DFT results

Within r²SCAN ΔSCF on r²SCAN+rVV10 geometries, a surface Mo atom (bonded to 2 O and 10 Mo, and to O of the adsorbate; 1.1 Å below the adsorbate-free surface's top heavy atom) beside intact adsorbed MeCHO on Mo(110) surface with a 1/2 ML (2×1) oxygen overlayer in threefold sites (areal coverage of 0.89 per square nanometer) is found to have a core-level Mo 3d5/2 binding energy (from the Fermi level, calibrated to one measured line) of 228.41 eV, a core-level Mo 3d5/2 binding-energy shift (relative to the substrate's own line) of 0.51 eV, an initial-state part of the Mo 3d5/2 shift (relative to the substrate's own line) of 0.58 eV and a final-state (screening) part of the Mo 3d5/2 shift (relative to the substrate's own line) of -0.07 eV.